DFT results

Crystal, Space group, Theory, Result
SrAg2Rb2Br6, "C2/m, monoclinic", r2SCAN + SOC, valence-band spin splitting 0.00 meV; valence-band spin-splitting strength αv 0.00 eV Å; conduction-band spin splitting 0.00 meV; k-linear conduction-band spin-splitting coefficient 0.00 eV Å
Cs2NaLuBi2, Ibam, r2SCAN + SOC, valence-band spin splitting 0.00 meV; valence-band spin-splitting strength αv 0.00 eV Å; conduction-band spin splitting 0.00 meV; k-linear conduction-band spin-splitting coefficient 0.00 eV Å
ordered Cs0.5Rb1.5ZnPb, "Pm, monoclinic", r2SCAN + SOC, valence-band spin splitting 15 meV; conduction-band spin splitting 30 meV; k-linear conduction-band spin-splitting coefficient 0.78 eV Å
Pd2SnO6, C2/m, r2SCAN + SOC, valence-band spin splitting 0.00 meV; valence-band spin-splitting strength αv 0.00 eV Å; conduction-band spin splitting 0.00 meV; k-linear conduction-band spin-splitting coefficient 0.00 eV Å
GeS, "Cmcm, orthorhombic", r2SCAN + SOC, valence-band spin splitting 0.00 meV; valence-band spin-splitting strength αv 0.00 eV Å; conduction-band spin splitting 0.00 meV; k-linear conduction-band spin-splitting coefficient 0.00 eV Å
Ti4Li8O11, "P1, triclinic", r2SCAN + SOC, valence-band spin splitting 0.00 meV; conduction-band spin splitting 0.00 meV
TiBaTl2F8, "P2/m, monoclinic", r2SCAN + SOC, valence-band spin splitting 0.00 meV; valence-band spin-splitting strength αv 0.00 eV Å; conduction-band spin splitting 0.00 meV; k-linear conduction-band spin-splitting coefficient 0.00 eV Å
Mg3Rb2GeP4, "C222, orthorhombic", r2SCAN + SOC, valence-band spin splitting 5 meV; conduction-band spin splitting 6 meV
C5H7NO3, "Fdd2, orthorhombic", r2SCAN + SOC, valence-band spin splitting 0.00 meV; conduction-band spin splitting 0.00 meV
Cu2BaSe2, "Fddd, orthorhombic", r2SCAN + SOC, valence-band spin splitting 0.00 meV; valence-band spin-splitting strength αv 0.00 eV Å; conduction-band spin splitting 0.00 meV; k-linear conduction-band spin-splitting coefficient 0.00 eV Å
barićite (Mg3(PO4)2·8H2O), -, r2SCAN + SOC, valence-band spin splitting 0.00 meV; valence-band spin-splitting strength αv 0.00 eV Å; conduction-band spin splitting 0.00 meV; k-linear conduction-band spin-splitting coefficient 0.00 eV Å
VZnBiO5, "P2_1/c, monoclinic", r2SCAN + SOC, valence-band spin splitting 0.00 meV; valence-band spin-splitting strength αv 0.00 eV Å; conduction-band spin splitting 0.00 meV; k-linear conduction-band spin-splitting coefficient 0.00 eV Å
C24H42As2Br2Pd, "P-1, triclinic", r2SCAN + SOC, valence-band spin splitting 0.00 meV; valence-band spin-splitting strength αv 0.00 eV Å; conduction-band spin splitting 0.00 meV; k-linear conduction-band spin-splitting coefficient 0.00 eV Å
BeK2Te2, "Ibam, orthorhombic", r2SCAN + SOC, valence-band spin splitting 0.00 meV; valence-band spin-splitting strength αv 0.00 eV Å; conduction-band spin splitting 0.00 meV; k-linear conduction-band spin-splitting coefficient 0.00 eV Å
NbRhRa2O6, "Fm-3m, cubic", r2SCAN + SOC, valence-band spin splitting 0.00 meV; valence-band spin-splitting strength αv 0.00 eV Å; conduction-band spin splitting 0.00 meV; k-linear conduction-band spin-splitting coefficient 0.00 eV Å
Cs3Rb(TeO3)2, P-3m1, r2SCAN + SOC, valence-band spin splitting 0.00 meV; valence-band spin-splitting strength αv 0.00 eV Å; conduction-band spin splitting 0.00 meV; k-linear conduction-band spin-splitting coefficient 0.00 eV Å
InCuSb2Se5, "Cmc2_1, orthorhombic", r2SCAN + SOC, valence-band spin splitting 0.00 meV; conduction-band spin splitting 0.00 meV; k-linear conduction-band spin-splitting coefficient 0.19 eV Å
Ce2CaCs2Se6, "C2/m, monoclinic", r2SCAN + SOC, valence-band spin splitting 0.00 meV; valence-band spin-splitting strength αv 0.00 eV Å; conduction-band spin splitting 0.00 meV; k-linear conduction-band spin-splitting coefficient 0.00 eV Å
Ba3Ca3As4P2, P-62m, r2SCAN + SOC, valence-band spin splitting 0.00 meV; valence-band spin-splitting strength αv 0.08 eV Å; conduction-band spin splitting 0.00 meV
PbKRbO3, "C2/c, monoclinic", r2SCAN + SOC, valence-band spin splitting 0.00 meV; valence-band spin-splitting strength αv 0.00 eV Å; conduction-band spin splitting 0.00 meV; k-linear conduction-band spin-splitting coefficient 0.00 eV Å
NiSrF6, "R-3m, rhombohedral", r2SCAN + SOC, valence-band spin splitting 0.00 meV; valence-band spin-splitting strength αv 0.00 eV Å; conduction-band spin splitting 0.00 meV; k-linear conduction-band spin-splitting coefficient 0.00 eV Å
MgBaB2O5, "C2, monoclinic", r2SCAN + SOC, valence-band spin splitting 14 meV; conduction-band spin splitting 0.00 meV
CrTiO8S, "P1, triclinic", r2SCAN + SOC, valence-band spin splitting 2 meV; conduction-band spin splitting 0.00 meV
RbCsGeI4, "I4mm, tetragonal", r2SCAN + SOC, valence-band spin splitting 0.00 meV; valence-band spin-splitting strength αv 0.18 eV Å; conduction-band spin splitting 0.00 meV; k-linear conduction-band spin-splitting coefficient 0.11 eV Å